HSE06 ΔSCF on r2SCAN+rVV10 geometries run on hydroxylated monoclinic ZrO₂ (-111) facet with 4.5 μ-OH groups per nm², Cl atom (bonded to Zr of the surface) of intact adsorbed Si2Cl6, areal coverage of 0.75 per square nanometer (remark: not checked against measurements; partly dissociated, with a bond stretched by over 18%; a bond of the surface opens) finished: core-level Cl 2p3/2 binding-energy shift (relative to Cl bonded to Si in gaseous Si2Cl6) = -3.32 eV
r2SCAN run on amorphous In-Ga-Zn oxide (In:Ga:Zn = 10:1:1), In atom (bonded to 6 O at 2.07 to 2.53 Å), defect-free, quenched sample 7 (remark: such values missed their lab check, which had only other elements; a learned potential made the glass; the sign means little, as η is near 1) finished: quadrupole coupling C_Q of ¹¹⁵In = -298 MHz, field-gradient asymmetry η = 0.90
r2SCAN run on amorphous indium-gallium oxide (1:1 In:Ga), O atom (bonded to 2 In and 1 Ga; to 3 In and 1 Ga without the defect; 2.94 Å from the defect) at interstitial H (charge -1; as a hydroxyl; nearest metals Ga at 2.3 Å, Ga at 2.6 Å, In at 2.6 Å, Ga at 2.7 Å and In at 2.7 Å) (remark: such values missed their lab check; a learned potential made the glass; metals trap two of the electrons, and in HSE06 such forms are almost never as stable as charge +1; includes a lasting rearrangement of the glass) finished: quadrupole coupling C_Q of ¹⁷O = 3.92 MHz, field-gradient asymmetry η = 0.79
r2SCAN+rVV10 run on bare β-Si3N4(0001), C atom (in C3H7O; bonded to 3 H and C; one of 2 alike) of reacted AlMe2(OiPr) (split into Al (on N), 2 × CH3 (on Si) and C3H7O (on Si)), coverage 0.67 per nm² (remark: the surface is metastable, as it has a lower form; other products may be lower) finished: bond length C-H = 1.09 Å, bond length C-C = 1.51 Å, height above the adsorbate-free surface's top heavy atom = 2.1 Å
r2SCAN run on amorphous gallium-zinc oxide (1:1 Ga:Zn), O atom (bonded to 1 Ga and 3 Zn at 1.90 to 2.12 Å), pristine structure from quench run 8 (remark: such values missed their lab check; a learned potential made the glass) finished: quadrupole coupling C_Q of ¹⁷O = -1.46 MHz, field-gradient asymmetry η = 0.53
r2SCAN run on amorphous oxide with a metal composition of In:Ga:Zn = 2:3:1, In atom (bonded to 6 O; 3.57 Å from the defect) at interstitial H (charge +1; as a hydroxyl; nearest metals Ga at 2.5 Å, In at 2.6 Å, Ga at 2.7 Å, In at 2.9 Å and Ga at 2.9 Å) (remark: such values missed their lab check, which had only other elements; a learned potential made the glass; the sign means little, as η is near 1) finished: quadrupole coupling C_Q of ¹¹⁵In = -159 MHz, field-gradient asymmetry η = 0.96
rev-vdW-DF2 run on SiH₂Cl₂ adsorbed on the Si-terminated (011) surface of MnP-type RhSi (axes b < a < c) with 12.6 Si per nm² adsorbed beforehand, in-plane cell area 1.58 nm² (remark: the search may have missed a lower arrangement of the layer) finished: Cl-Si bond length within the adsorbate = 2.06 Å, Si-H bond length within the adsorbate = 1.48 Å
ωB97X-D3(BJ) run on intermediate in the gas-phase exchange of ligands between TaCl₅ and Ga(CH₃)₃ to give Ta(CH₃)Cl₄ and Ga(CH₃)₂Cl, 2S+1 = 1, both reactant-side and product-side bonds present finished: entropy at 298 K and 1 bar relative to the separated reactants = -186.2 J/(mol K), Ta-H distance (additional bond between the two reactants) = 2.26 Å, Ta-H Mayer bond order (additional bond between the two reactants) = 0.13, total Hirshfeld charge on the first reactant's atoms = -0.05 e
binary-encounter-Bethe (BEB) theory on G0W0 levels//ωB97X-D3(BJ) run on gaseous HfHF, name: fluorohydridohafnium (remark: not checked against measurements; spin-contaminated) finished: peak total electron-impact ionization cross section = 7.19 Å², electron energy at the peak of the ionization cross section = 64 eV
r2SCAN run on MgZnO₂ in space group Pmc2₁ with 3.12% Mo substitution on the Mg sublattice, 6.6×10²⁰ cm⁻³, ordered alloy, periodic array of neutral dopants, at the undoped r2SCAN lattice, site symmetry 1 (remark: the same calculation in HSE06 missed its lab check; another form is close in energy, and other methods may prefer it) finished: change from spin-orbit coupling in the optical effective mass (undoped host with as many electrons in rigid bands) = 0.0 %
LDA run on (Ba, W) co-doped monoclinic HfO₂ (P21/c) with 6.25% Ba and 6.25% W on the cation sites, no applied stress, one SQS realization with cell contents Hf₂₈Ba₂W₂O₆₄ (remark: not checked against measurements) finished: energy relative to the polar Pca21 phase = -19.8 meV per formula unit
r2SCAN with half a core hole run on amorphous indium-zinc oxide (2:1 In:Zn), O atom (neighbours In at 2.07 Å (which has 5 O), In at 2.19 Å (6 O), In at 2.29 Å (6 O), In at 2.40 Å (6 O)), defect-free, melt-quenched sample 5, broadened by 1 eV, energy scale aligned to the experimental peak of ZnO (remark: not checked against measurements; a learned potential made the glass) finished: peak cross-section of the O K-edge absorption (1st of 3 peaks) = 0.88 Mb, peak cross-section of the O K-edge absorption (2nd of 3 peaks) = 1.05 Mb, peak cross-section of the O K-edge absorption (3rd of 3 peaks) = 1.09 Mb
r2SCAN+rVV10 run on p(2×2) asymmetric-dimer phase of bare Ge(100), band of the antisymmetric deformation of CH3 bonded to C (mixed with the antisymmetric deformation of CH3 bonded to N; scissor of CH2 bonded to C and N; 9 modes per cell) at the reacting site after the step Hf(NEtMe)4 → Hf(NEtMe)3* + NEtMe*, in-plane cell area of 1.3 nm² (remark: the product may have lower forms) finished: harmonic wavenumber of the band's lowest mode = 1454 cm-1, harmonic wavenumber of the band's highest mode = 1488 cm-1
PBEsol run on W diffusion in bulk Cu (remark: the same calculation in r2SCAN missed its lab check) finished: energy of the substitutional W above the most stable state of W there = 0.00 eV, energy of the pair of substitutional W and a vacancy on Cu sites above the most stable state of W there = 1.21 eV
HSE06 on r2SCAN geometries run on amorphous indium-zinc oxide (5:1 In:Zn), O atom (bonded to 2 In and 1 Zn; to 3 In without the defect; 1.56 Å from the defect) at interstitial H (charge -1; as a hydroxyl; nearest metals In at 2.6 Å, In at 2.7 Å, In at 2.7 Å, In at 3.0 Å and In at 3.1 Å) (remark: such values missed their lab check; a learned potential made the glass; it may ionize in a larger cell; metals trap two of the electrons, and in HSE06 such forms are almost never as stable as charge +1; includes a lasting rearrangement of the glass) finished: quadrupole coupling C_Q of ¹⁷O = 1.91 MHz
r2SCAN run on Ru-Ti compound RuTi (space group Pm-3m), K diffusion by exchange with a vacancy, replacing ruthenium, with a ruthenium-site vacancy as its partner finished: Bader charge of K (in the lowest state) = 0.38 e, magnetic moment of K (in the lowest state) = 0 μB, relaxation volume (in the lowest state) = 7.3 Å³, shortest K-Ti distance (in the lowest state) = 2.45 Å
RPBE on rescaled r2SCAN geometries run on diplatinum silicide (space group I4/mmm), free-standing (112) slab, 1.22 nm thick,, 6-layer slab at 300 K, current in the [11-1] direction (remark: not checked against measurements) finished: ballistic conductance per width = 8.09 G₀/nm, ballistic conductance per cross-sectional area = 0.507 ×10¹⁵ S/m², ratio to the bulk's ballistic conductance per area = 0.646, ratio to the bulk's conductivity (at the same constant relaxation time) = 0.534
r2SCAN run on amorphous indium-gallium oxide (2:1 In:Ga), O atom (bonded to 4 In; 3.55 Å from the defect) at an O vacancy (charge +2; the missing O was bonded to 2 In and 1 Ga; nearest metals Ga at 1.9 Å, In at 2.5 Å, In at 2.8 Å, In at 3.2 Å and In at 3.6 Å) (remark: not checked against measurements; a learned potential made the glass; includes a lasting rearrangement of the glass; without the cell's charged background, about 0.2 eV higher per unit of positive charge; with the core hole its sign may differ) finished: initial-state O 1s binding-energy shift (relative to its element's mean in the defect-free film) = -0.04 eV, initial-state O 1s binding-energy shift (relative to the same atom without the defect) = 0.01 eV
r2SCAN ΔSCF on r2SCAN+rVV10 geometries run on Ru(0001), with a quarter layer of O in hcp hollows (2×2), C atom (bonded to 3 H and Al; one of 2 alike) of intact adsorbed AlMe2(OiPr), coverage 0.99 per nm² (remark: not checked against measurements) finished: initial-state part of the C 1s shift (relative to C bonded to 3 H and Al in gaseous AlMe2(OiPr), after adding the adsorbate-free surface's work function) = 0.01 eV
r2SCAN run on titanium tantalum nitride TiTaN₂ (space group I4₁/amd), Ge diffusion by exchange with a vacancy, ordered-alloy cell, substitutional defect at N as a complex with a N monovacancy (remark: not checked against measurements) finished: solute-vacancy binding energy (positive if they attract) = 0.29 eV
r2SCAN run on Ga vacancy (V_Ga) near the heterojunction of pseudomorphic Al₀.₂₅Ga₀.₇₅N with GaN(0001), in Al₀.₂₅Ga₀.₇₅N, 1.0 Å from interface 2 (GaN (000-1), N face, against Al₀.₂₅Ga₀.₇₅N), 4 N neighbours (remark: one site in one model; shallow levels aren't counted; the defect moves or rebonds away from this site) finished: stable charge with the Fermi level at the VBM of GaN = 3 e, stable charge with the Fermi level at the CBM of GaN = -3 e
PBEsol run on α-cristobalite SiO2(101) with 4.9 single silanols per nm², band of the O-H stretch of weakly hydrogen-bonded OH bonded to Si (the lower in wavenumber of 2 such; 4 modes per cell), 1.6 nm² cell (remark: not checked against measurements) finished: infrared intensity (per cell, field normal to the surface) = 59 km/mol
HSE06 on r2SCAN geometries run on single interstitial Sr atom in a-Ta₂O₅, charge state +2, averaged over cells (remark: not checked against measurements; a learned potential made the glass; a lower path may be missing) finished: barrier to migrate 10 Å from its lowest site = 3.03 eV
transition-state theory with Eckart tunneling on ωB97M-V//ωB97X-D3(BJ) run on gas-phase abstraction step Ni(TMEDA)Cl₂ + Cl → Ni(CH₃N(CH₃)CH₂CHN(CH₃)CH₃)Cl₂ + HCl, tmeda: tetramethylethylenediamine (remark: not checked against measurements; spin-contaminated; part of the path wasn't followed, so the barrier may be higher; overstated, as the saddle lies below the reactants) finished: log10 of the rate constant in cm³ molecule⁻¹ s⁻¹ (100 °C, high-pressure limit) = -9.4, log10 of the rate constant in cm³ molecule⁻¹ s⁻¹ (200 °C, high-pressure limit) = -9.5, log10 of the rate constant in cm³ molecule⁻¹ s⁻¹ (300 °C, high-pressure limit) = -9.8, log10 of the rate constant in cm³ molecule⁻¹ s⁻¹ (400 °C, high-pressure limit) = -10.0
RPBE run on Si interface diffusion at the Rh(111) ∥ β-Si₃N₄(0001) CSL interface, domain-matched at 25:3 surface unit cells, 30° twist, Si₃N₄ carrying strains of 2% and 2% (remark: the same calculation in r2SCAN missed its lab check; an idealized interface) finished: segregation energy from its most stable site in bulk Rh (negative if bound) = -0.83 eV
r2SCAN+rVV10 run on P (space group Cmce), black-phosphorus-type structure, axes a < c < b, in tension along [001], other stresses relaxed finished: gap between the layers (at 27.5% tensile strain) = 3.161 Å, gap between the layers (at 30% tensile strain) = 3.059 Å, gap between the layers (at 32.5% tensile strain) = 2.936 Å
r2SCAN on HSE06 geometries run on HZO (space group Pc), La(Hf)–Hᵢ complex, polar orthorhombic phase, Hf and Zr in alternate (001) planes, charge -1, spin 1/2, about C1 symmetry, nucleus: O with 1 H at 1.02 Å, 1 Hf at 2.09 Å, 1 Zr at 2.22 Å and 1 La at 2.48 Å, 3.51 Å from the atom with the most spin (remark: this charge is never the stable one) finished: quadrupole coupling eQVzz/h of ¹⁷O = -6.43 MHz, net spin on the atom (in its Voronoi cell) = 0.072 electrons
PBEsol run on a single Mn adatom on Ir(111) under 3% of biaxial tension (remark: not checked against measurements) finished: hopping diffusion barrier in the easiest direction = 0.271 eV
PBEsol run on cobalt disilicide (space group Fm-3m), randomly distributed substitutional S on Si sites, defect-to-lattice-site ratio 2.9:100, corresponding to 4% of the silicon positions finished: density of states at the Fermi level = 0.31 states/(eV atom)
ωB97M-V//ωB97X-D3(BJ) run on gaseous Mo(EtCp)(CO)2, name: dicarbonyl(ethylcyclopentadienyl)molybdenum finished: adiabatic electron affinity = 1.45 eV
HSE06 run on a Ga dangling bond (backed by three N) with added SH near the interface of SiO2 on the polar faces of Al0.25Ga0.75N, 0.6 Å into the Al0.25Ga0.75N from interface 1, the metal face, (0001), of Al0.25Ga0.75N against SiO2 (remark: one site in one model; the site was built around H, so may be tight; a lower structure may be missing; the passivant also bonds to other atoms; a nearby site is lower; a lower state of another sort isn't counted; its depth differs with its charge; not checked against measurements) finished: passivation reaction energy (negative if exothermic) exchanging atoms with orthorhombic S8 and H2 molecules (Fermi level at mid-gap of Al0.25Ga0.75N) = 0.01 eV, passivation reaction energy (negative if exothermic) from H2S, releasing 1/2 H2 (Fermi level at mid-gap of Al0.25Ga0.75N) = 0.44 eV
r2SCAN on r2SCAN+rVV10 geometries run on aminated (001)-oriented monoclinic HfO₂ with surface densities of 3.8 nm⁻² for bridging NH₂ and 3.8 nm⁻² for bridging OH, surface Hf atom (bonded to 5 O and N, and to O of the adsorbate; 1.2 Å below the adsorbate-free surface's top heavy atom) beside intact adsorbed CO2, areal coverage of 0.95 per square nanometer (remark: the surface is metastable, as it has a lower form; at best metastable, as a reacted form is lower) finished: Bader charge of Hf (ground state) = 2.63 e, Bader charge of Hf (with the core hole, counting its charge) = 2.75 e